First-principles data

Compound, Symmetry, Case, Functional, Remark, Result
the aqueous oxidation of the Si-Si bond of SiH(SiH3)F-SiH3 (a cluster model of silicon) by HO2⁻, -, "3 further explicit waters, etchant at 1 mol/L, multistep oxidation", LC-ωPBE-D3(BJ)/SMD//B3LYP-D4, this method missed its lab check; another of the molecules may react from a side branch more easily, Gibbs energy barrier at 25 °C (largest rise from the reactants or any minimum reached first) 49.1 kJ/mol
single interstitial Ga atom in a-Zn₂SiO₄, -, "q = +3, average of the lowest-energy sites of the cells", r2SCAN meta-GGA, this method missed its lab check; a learned potential made the glass, distance from Ga to its nearest atom 1.81 Å
"α-quartz SiO2(0001) with 9.7 geminal silanols per nm², after adding 2.8 HF per nm²", -, "one impact of a neutral 25 eV Ar atom, incident along the normal, aimed at a point 0.1 Å from the highest Si atom, on a line that passes 1.57 Å from H 1.6 Å above the top and 1.78 Å from O 1.6 Å above the top, slab at 0 K", r2SCAN molecular dynamics, "not checked against measurements; the total energy wasn't well conserved; one trajectory, not a mean", "kinetic energy of the reflected Ar 0.77 eV; share of its energy that the reflected Ar keeps 3.1 %; kinetic energy of the H2O (loose before the impact) ejected from the front (the lower of its 2 distinct values) 0.11 eV; kinetic energy of the H2O (loose before the impact) ejected from the front (the higher of its 2 distinct values) 0.48 eV; rotational and vibrational kinetic energy of the H2O (loose before the impact) ejected from the front (as it comes clear, the lower of its 2 distinct values) 0.06 eV; rotational and vibrational kinetic energy of the H2O (loose before the impact) ejected from the front (as it comes clear, the higher of its 2 distinct values) 0.11 eV"
Aurivillius-phase SrBi2Ta2O9, Cmc21, Mn on Sr's site, r2SCAN with HSE06 band edges, less sure for a partly filled d or f shell; the carriers may be the host's own; a charge may not be stable; the host's gap is unsure; this method missed its lab check, transition level above valence band (+4/+3) 0.49 eV; transition level below conduction band (+4/+3) 3.27 eV
bare Ge(100) slab with p(2×2) dimer buckling, -, "I atom (bonded to Hf) of intact adsorbed HfI4, adsorbed at an areal density of 0.78/nm²", r2SCAN+rVV10, -, bond length I-Hf 2.71 Å; height above the adsorbate-free surface's top heavy atom 4.7 Å
p(2×2)-O on Ru(0001) at a quarter monolayer in hcp hollows, -, "band of the bend of CH bonded to two C and Ru (the 5th highest in wavenumber of 5 such; one mode per cell) at the reacting site after the step RuCp2 → C10H9Ru* + H* (RuCp2 dissociates at a C-H bond of a ring), computational cell 1.0 nm² in area", r2SCAN+rVV10, such values missed their lab check in r2SCAN+rVV10; the product may have lower forms, harmonic wavenumber 806 cm-1; harmonic wavenumber with D in place of H 612 cm-1
cyclo-CH₂CH₂CH₂CH₂CH₂ adsorbed on the Si/Ti-terminated Ti₅Si₃(0001) surface, -, -, r2SCAN+rVV10//rev-vdW-DF2, "the same calculation in rev-vdW-DF2 missed its lab check on binding energies; run without spin, with rev-vdW-DF2's change with spin added; the program warned about an electronic state", harmonic free energy of adsorption at 10 Pa (200 °C) 0.54 eV; harmonic free energy of adsorption at 10 Pa (300 °C) 0.80 eV; harmonic free energy of adsorption at 10 Pa (400 °C) 1.07 eV
single interstitial Ru atom in a-As₂Se₃, -, "q = +4, average of the lowest-energy sites of the cells", r2SCAN meta-GGA, this method missed its lab check; a learned potential made the glass; the guest binds to a flaw of the glass in some cells, distance from Ru to its nearest atom 2.38 Å
"Si(100)-(2×1), with one H on each dimer atom", -, "band of the twist of CH2 bonded to C and Si (mixed with the rock of CH3 bonded to C; the higher in wavenumber of 2 such; one mode per cell) at the reacting site after the step Si-H* + Si(nPr)Cl3 → Si-Si(nPr)Cl2* + HCl, 1.2 nm² cell", DFT (PBEsol), not checked against measurements; the product may have lower forms, "infrared intensity (per cell, field normal to the surface) 0.8 km/mol"
β-Si₃N₄, -, "Nb incorporated on the Si sublattice (Nb_{Si}), charge 0, spin 1/2, about Cs symmetry, nucleus: Si with 4 N at 1.69 to 1.74 Å, 3.03 Å from the atom with the most spin, mean of 2 alike", r2SCAN on HSE06 geometries, -, net spin on the atom (in its Voronoi cell) 0.011 electrons
monoclinic HfO₂, P2₁/c, "H-W pair (Hᵢ–W_{Hf}), charge +1, spin 1, about C1 symmetry, nucleus: H with 1 O at 0.98 Å and 1 Hf at 2.35 Å, part of the defect, 2.57 Å from the atom with the most spin", r2SCAN on HSE06 geometries, -, isotropic ¹H hyperfine coupling a 9.69 MHz; axial ¹H hyperfine coupling b (A∥ = a + 2b) 3.91 MHz; net spin on the atom (in its Voronoi cell) 0.017 electrons
gas-phase ion-pair formation e⁻ + SiCl3(StBu) → SiCl3⁻ + StBu⁺ (rearranged) + e⁻, -, -, CCSD(T)//ωB97X-D3(BJ), not checked against measurements, thermochemical threshold energy at 0 K 7.32 eV